1. L12 Pd3Cr in Pm-3m: PBEsol (remark: not the ground state) net magnetic moment μ 0.63 μB/atom
2. orthorhombic lanthanum scandate in Pnma, (001) biaxial strain, ε∥ = +1.6%, ε⊥ = 0: PBEsol total (electronic + ionic) dielectric constant 35.4; vs measured: unstrained LaScO3 (Pnma): static permittivity 30 (298 K)
3. YWN3 in Pm: HSE06 calculated Eg^dir 1.503 eV
4. CuZnSb in Cmcm: rVV10 V/N 20.1 Å3/atom
5. MnNi5 in Cmmm: MACE-MPA-0 (machine-learned potential) GH 91.13 GPa, VRH Young's modulus 234.6 GPa, Poisson's ratio from the Hill-averaged bulk and shear moduli 0.287, longitudinal sound speed in the polycrystalline material 5.970 km s⁻¹, transverse sound velocity vt of the polycrystalline aggregate 3.262 km s⁻¹, θD^el 483.2 K
6. ZnMg2O3 in P4/nmm, -1.5% strain applied along the [100] axis: ωB97X calculated band gap Eg 9.14 eV
7. inverse perovskite SnCa3O, (110) plane strained biaxially by +2.25%: optPBE-vdW wavenumber of the lowest-lying optical phonon at the Brillouin zone centre (negative if imaginary) 95.39 cm^-1
8. Ni2PtMo in I-4m2: r2SCAN+rVV10 basal-plane resistivity scaling figure of merit (ρ0λ) 7.783 10⁻¹⁶ Ω m², (ρλ)_c 22.36 10⁻¹⁶ Ω m²
9. In6BP4As3 in R3m: r2SCAN+rVV10 formation energy per atom -0.17 eV atom⁻¹
10. Cu2ZrSi2 in I4/mmm: PET-OMat-S (machine-learned potential) GH 70.42 GPa, VRH Young's modulus 181.3 GPa, elastic stiffness coefficient c11 217.2 GPa, elastic stiffness coefficient c12 102.0 GPa, elastic stiffness coefficient c13 101.6 GPa, elastic stiffness coefficient c33 233.6 GPa
11. ZnCdMg2Te4 in P-4m2, at a pressure of 6 GPa: LDA calculated band gap Eg 1.78 eV
12. titanium arsenide in P-6m2, (0001) biaxial strain, ε∥ = -3%, ε⊥ = 0: LDA+SOC density of states within about 0.2 eV of the Fermi energy 1.325 states/eV per atom, largest single-site spin moment (m_max) 0.284 Bohr magnetons, maximum magnitude of the site-projected orbital moment 0.009 Bohr magnetons